| Compound | Symmetry | Functional | Magnetic moment [μ_B/atom] |
|---|---|---|---|
| Bi4 Cu4 O4 S5 | P2/m | r2SCAN+rVV10 | 0.00 |
| Ir5 Po2 Sn4 | P-3m1 | r²SCAN | 0.00 |